First-principles data

crystal & symmetry & system & functional & remark & result \\
\hline
180° wall between polar domains on the (21$\bar{3}$0) plane of wurtzite CuI & - & kinked IDB*, kink spacing 2½ cells, migrating by kink motion, -3% biaxial strain perpendicular to the polar axis & r²SCAN & not checked against measurements; a lower form on the path isn't counted & domain wall energy per unit area -8.6 mJ/m² \\
gaseous MoMe(CO)2 & - & name: dicarbonyl(methyl)molybdenum & ωB97X-D3(BJ) & - & zero-point vibrational energy (ZPVE) 1.383 eV \\
bare W(110) & - & Mo(CO)6 adsorbed on a full inhibitor layer of butylamine (bound by BuNH2 → C4H10N* + ½ H2; 6.1 per nm²), less one molecule per cell,, 1.48 nm² cell & transition-state theory on r²SCAN+rVV10 & not checked against measurements; it binds more strongly between the inhibitors; rates may be too high at low temperature; with estimated vibrations & lg(k$_{des}$/s⁻¹), molecular desorption, T = 150 °C 12.9 \\
α-quartz SiO$_2$ & No. 154 & ($\mathrm{H_{i}}$–$\mathrm{Sn_{Si}}$) defect complex, charge +1, atom: O with 1 H at 1.00 Å, 1 Si at 1.71 Å and 1 Sn at 2.09 Å, 1.0 Å from the defect & PBEsol ΔSCF on r²SCAN geometries & such values missed their lab check & O 1s core-level shift relative to the perfect crystal 2.89 eV \\
gaseous NbO⁻ & - & triplet, anion of: niobium monoxide & ωB97X-D3(BJ) & - & Nb–O distance 1.702 Å \\
amorphous mixed oxide of indium, gallium and zinc in the atomic proportions 2:1:1 & - & O atom (bonded to 3 In and 1 Zn; 3.37 Å from the defect) at an O vacancy (charge +2; the missing O was bonded to 1 In and 2 Ga; nearest metals Ga at 2.3 Å, In at 2.5 Å, Ga at 2.6 Å, In at 3.1 Å and In at 3.6 Å) & r²SCAN & not checked against measurements; a learned potential made the glass; without the cell's charged background, about 0.2 eV higher per unit of positive charge; with the core hole its sign may differ & initial-state contribution to the O 1s binding energy shift from the average over O atoms in the defect-free film 0.26 eV; initial-state oxygen 1s core-electron binding energy minus that of the same atom without the defect 0.05 eV \\
otherwise H-covered 4H-SiC(000-1) & - & reaction SiH2Cl* + H* → SiH2* + HCl(g) (elimination from an adsorbed fragment; the group's Cl leaves with the other site's H, and its Si atom bonds to that site) at two neighbouring top atoms (C-SiH2Cl and C-H), 0.98 nm² cell & r²SCAN+rVV10 & not checked against measurements & E(separated products) − E(initial state) 2.92 eV; reaction energy (to the adsorbed products, before desorption) 2.60 eV; energy change on desorption of the product molecule (adsorbed → gas) 0.32 eV \\
gas-phase reaction TaCl4(O2CH) → TaHCl4 + CO2 & - & - & transition-state theory on ωB97M(2)//PBE0-D3(BJ) & not checked against measurements & log10 of the high-pressure-limit rate constant in s⁻¹ at 200 °C -2.8; log10 of the high-pressure-limit rate constant in s⁻¹ at 300 °C 0.1; log10 of the high-pressure-limit rate constant in s⁻¹ at 400 °C 2.1 \\
Nb on Zr(0001) in pseudomorphic registry & - & 3-layer film & r²SCAN+rVV10 & the slab's magnetism may be an artefact & WF 4.22 eV; shortest bond from the contact layer to a substrate Zr atom 2.86 Å; surface-layer spin moment per atom, magnitude, from Hirshfeld analysis 0.76 μ_B; d-band center of the topmost atomic layer (E$_F$ = 0) 0.86 eV \\
ZnTe & F-43m & interstitial Ta & HSE & a lower state may be missing; this method missed its lab check on levels & emission bandwidth at 300 K for hole capture by a center of charge +1 0.27 eV \\
diamond cubic Si & No. 227 & ($\mathrm{C_{Si}}$–$\mathrm{Au_{Si}}$) defect complex, defect charge 0, Cs symmetry, near-C3v geometry & r²SCAN & - & average distance between the defect C and its 3 neighbouring Si atoms in a supercell of 64 lattice sites sampled at a single k-point 1.948 Å; total magnetic moment (spin contribution) 1 μ_B \\
wurtzite GaN & - & ($\mathrm{V_{N}}$–$\mathrm{V_{Ga}}$) defect complex, charge +1, spin 1/2, about C1 symmetry, nucleus: Ga with 4 N at 1.93 to 1.95 Å, 1.93 Å from the atom with the most spin & HSE & - & nuclear quadrupole coupling constant (NQCC) of gallium-69 8.18 MHz; EFG asymmetry parameter η 0.24; N↑ − N↓ in the atom's Voronoi cell -0.001 electrons; s-projected spin magnetization within the atom's PAW sphere -0.006 electrons; p-orbital spin population in the atom's PAW sphere -0.010 electrons; atomic d spin population ρ$_d$ (PAW sphere) 0.011 electrons \\
WN & No. 221 & $\mathrm{F_{i}}$ migration, host N pushed off its site and replaced by F in the relaxed initial state & r²SCAN+rVV10 + harmonic transition-state theory on rescaled r²SCAN geometries and vibrations & not checked against measurements; the lowest interstitial has a host atom off its site, which may take a high barrier to reach; in the undisturbed crystal it would dissolve less, bind to vacancies much more strongly and perhaps move faster; a lower path may have been missed; most of the impurity would be trapped at vacancies, so a measured diffusivity would be lower; reaching this path from the most stable site may cost more & log₁₀[D(100 °C)/(m² s⁻¹)] -70.8; log₁₀[D(400 °C)/(m² s⁻¹)] -42.4; log₁₀[D(800 °C)/(m² s⁻¹)] -29.3; effective activation energy of diffusivity, −k$_B$ d(ln D)/d(1/T), at 400 °C 4.71 eV; log₁₀ of the diffusivity prefactor in m²/s at 400 °C -7.2 \\
HN(CH$_3$)$_2$ on Al-terminated RuAl(100) & - & - & detailed balance with unit sticking on RPBE//rev-vdW-DF2 & the same calculation in rev-vdW-DF2 missed its lab check on binding energies & log10 of the rate constant for desorption in s⁻¹ at 200 °C 12.9; log10 of the rate constant for desorption in s⁻¹ at 300 °C 13.6; log10 of the rate constant for desorption in s⁻¹ at 400 °C 14.0 \\
dissociative electron attachment to gas-phase TaFCl$_2$ yielding F⁻ and TaCl$_2$ & - & - & CCSD(T)//ωB97X-D3(BJ) & not checked against measurements; a ground state's spin is unsure & thermochemical threshold E$_{th}$(0 K) 3.07 eV \\
amorphous InGaZnO4 (cooled at 3 K/ps) & - & O atom (neighbours Ga at 1.83 Å (which has 5 O), In at 2.11 Å (5 O), In at 2.20 Å (6 O)), defect-free, quenched sample 1 & r²SCAN & not checked against measurements; a learned potential made the glass & initial-state contribution to the O 1s binding energy shift from the average over O atoms in the defect-free film -0.86 eV \\
thermal ALD of IrSi on Si-terminated IrSi(011) (axes b < a < c) from Ir(EtCp)(cod), then SiH3CH3 & - & doses: 10 Pa for 2 s then 100 Pa for 10 s, with 5 s purges, cod: 1,5-cyclooctadiene & a mean-field microkinetic model on r²SCAN+rVV10//rev-vdW-DF2 (worse than guessing on published processes) & this model missed its lab check; growth from the precursor alone may be false; the model has no sink for the precursor's carbon, so any that stays limits growth; no growth of IrSi, with solid C favoured; that may be false, as this functional puts deposition too far uphill & net Ir GPC at 200 °C 0.00 atoms/nm²; net Si GPC at 200 °C 0.00 atoms/nm²; net Ir GPC at 300 °C 0.00 atoms/nm²; net Si GPC at 300 °C 0.00 atoms/nm²; net Ir GPC at 400 °C 0.00 atoms/nm²; net Si GPC at 400 °C 0.00 atoms/nm² \\
beta-Si$_3$N$_4$ & - & $\mathrm{C_{Si}}$ defect, charge -3, spin 1/2, about C1 symmetry, nucleus: C with 2 N at 1.45 Å and 1 Si at 1.94 Å, part of the defect and with the most spin & HSE & this charge is never the stable one & ¹³C isotropic hyperfine parameter a$_{iso}$ 201 MHz; dipolar ¹³C hyperfine coupling constant T (A∥ = a$_{iso}$ + 2T) 75.5 MHz; N↑ − N↓ in the atom's Voronoi cell 0.693 electrons; s-projected spin magnetization within the atom's PAW sphere 0.041 electrons; p-orbital spin population in the atom's PAW sphere 0.397 electrons \\
O-precovered Ru(0001) (0.25 ML, hcp sites, 2×2) & - & C atom (bonded to H, 2 C and Ru; C-C 1.42 to 1.51 Å, C-Ru 2.21 Å; one of 3 alike) of intact adsorbed (benzene)(1,3-cyclohexadiene)ruthenium, at a coverage of 0.99/nm² & r²SCAN ΔSCF on r²SCAN+rVV10 geometries & not checked against measurements & initial-state part of the C 1s shift (relative to C bonded to H, 2 C and Ru in gaseous Ru(C6H6)(chd), 1.43, 1.52 and 2.16 Å from its heavy neighbours, after adding the adsorbate-free surface's work function) 1.48 eV \\
antiferrodistortive SrTiO$_3$ & - & ($\mathrm{V_{Ti}}$–$\mathrm{V_{O}}$) defect complex, charge -1, spin 1/2, on the O site with 4 Sr and 2 Ti at a mean 2.49 Å, about C1 symmetry, nucleus: Sr with 12 O at 2.64 to 3.02 Å, 3.02 Å from the atom with the most spin & r²SCAN on HSE06 geometries & this charge is never the stable one; some of the distortion may be the host's own; the isotropic part lacks core polarization & isotropic ⁸⁷Sr hyperfine coupling constant 0.91 MHz; ⁸⁷Sr anisotropic hyperfine coupling b (A∥ = a + 2b) -0.21 MHz \\
WSi$_2$ & No. 139 & free-standing (110) nanofilm (thickness 0.68 nm), thickness: 3 atomic layers, top-side adsorbate: ordered F at 5.6 atoms/nm², temperature: 300 K, transport direction: [1$\bar{1}$0] & r²SCAN & not checked against measurements; magnetic here, unlike the bulk, perhaps spuriously & width-normalized ballistic conductance 4.65 G₀/nm; ballistic conductance per unit cross-sectional area 0.529 ×10¹⁵ S/m²; ballistic conductance per unit area normalised by its bulk value 4.03; (σ/τ)/(σ/τ)_bulk at equal constant τ 2.40; majority-spin fraction of the ballistic conductance 52 %; fraction of the adsorbate-free film's ballistic conductance along the same lattice direction 0.665 \\
Au self-diffusion along the Σ11 (113)[1-10] symmetric tilt grain boundary in fcc Au & - & - & GGA-PBEsol & the same calculation in r2SCAN missed its lab check; may depend on the cell's width & activation energy in the easiest direction minus the bulk value -0.48 eV \\
uncovered (010) face of NiSi in the Pnma axis convention where b is the smallest lattice constant & - & etch step XeF2(g) → 2 F (each on 1 Si) + Xe (on 1 Ni) (XeF2 breaking its Xe-F bond), 1.13 nm² slab cell & r²SCAN+rVV10 & not checked against measurements; the surface is metastable, as it has a lower form & energy change from the separated reactants to the product -8.26 eV \\
cleavage of the Si–C bond in Si(OH)$_3$-CH$_2$SiH$_3$ (model cluster for SiC or SiCO) by aqueous F⁻ & - & 6 extra explicit H2O, [etchant] = 1 M, associative pathway & ωB97M-V/C-PCM//B3LYP-D4 & this method missed its lab check; the change with temperature is unreliable & common logarithm of the transition-state theory (TST) rate per bond per second in 1 molar etchant at 80 °C -7.6 \\
surface reaction Al(N(CH3)2)3(ads) + TiI4(ads) → Al(N(CH3)2)3I(ads) + TiI3(ads) on Al-terminated γ-TiAl(110) & - & - & r²SCAN+rVV10//rev-vdW-DF2 & the same calculation in rev-vdW-DF2 missed its lab check; the energy of spin polarization is rev-vdW-DF2's; an adsorbed state has a lower form, perhaps behind a barrier; the program warned about an electronic state; close to its periodic image, so may depend on the cell's size; a lower minimum lies just before the saddle; the slab's lower magnetic state isn't used; the top lies below the separated reactants or products & activation barrier with respect to the separately adsorbed reactants -0.69 eV \\
oxygen vacancy near the a-ZrO$_2$/a-Al$_2$O$_3$ interface & - & within a-ZrO$_2$, 5.6 Å beyond interface 2, first shell of 3 Zr & r²SCAN & one site in one model; a nearby site is lower; a lower state of another sort isn't counted; the defect moves or rebonds away from this site; includes a wider rearrangement of the stack; not converged with the cell's size; a lower structure may be missing; the same calculation in HSE06 missed its lab check & U_eff = E(q+1) + E(q−1) − 2E(q) at q = +1 0.76 eV \\
amorphous mixed oxide of indium, gallium and zinc in the atomic proportions 3:1:1 & - & 13 O atoms (those within 4 Å of the defect) at an O vacancy (charge 0; the missing O was bonded to 2 In and 2 Zn; nearest metals In at 1.8 Å, Zn at 2.0 Å, Zn at 2.1 Å, In at 2.4 Å and Zn at 3.2 Å) & r²SCAN & not checked against measurements; a learned potential made the glass & mean initial-state chemical shift in O 1s binding energy with respect to the same sites in the defect-free host 0.03 eV \\
bilayer of WSSe (Se-W-S from the bottom) on MoSSe (Se-Mo-S from the bottom) in AbA CbC stacking & - & registry given bottom first, anions in caps, strained to a shared lattice constant a & DFT-LDA & not checked against measurements & valence band maximum with respect to the top-surface vacuum level -5.974 eV; conduction band edge E$_c$ relative to the vacuum level on the upper side -5.063 eV \\
MgO & Fm-3m & Ge on Mg's site, charge +2, no free-carrier scattering & PBEsol (partly with r²SCAN force constants) + T-matrix and Boltzmann transport & the same calculation in r2SCAN missed its lab check on dopants that give free carriers; the defect's scattering is probably a little low & lattice thermal conductivity at 300 K for a defect concentration of 1 × 10¹⁷ cm⁻³ 54.2 W/(m·K); k$_L$ (300 K, defect conc. 1e18 cm⁻³) 54.0 W/(m·K); κ$_{lat}$(300 K) at a defect concentration of 1×10¹⁹ cm⁻³ 52.4 W/(m·K); κ$_{latt}$(300 K) at a defect concentration of 1×10²⁰ cm⁻³ 42.1 W/(m·K); lattice thermal conductivity at 300 K for a defect concentration of 1 × 10²¹ cm⁻³ 21.5 W/(m·K) \\
freestanding β-phase ZrNCl monolayer with one Cl atom replaced by C & - & - & HSE & such sites, shapes and spins missed their lab check & net spin polarization N_↑ − N_↓ in the -2 charge state 1 μ_B; distance from C to the nearest Zr atom, charge state q = -2 2.16 Å; Bader charge on C (q = -2) -1.40 e \\
a free-standing (001) film of 6 cation layers cut from monoclinic (P21/c) HfO2 & - & with 1 HCl taken up on each face per 26 Å² cell & one-shot HSE06 on r²SCAN+rVV10 orbitals and geometries & not checked against measurements; sensitive to the arrangement of H; the k-mesh can miss a band edge & mean electron affinity χ of the two faces, referenced to the bulk conduction band minimum 2.88 eV \\
the gas-phase dissociative electron attachment e⁻ + GeF2(NH2) → GeF2 + NH2⁻ & - & - & B2GP-PLYP-D3(BJ)//ωB97X-D3(BJ) & not checked against measurements & thermochemical threshold E$_{th}$(0 K) 0.71 eV \\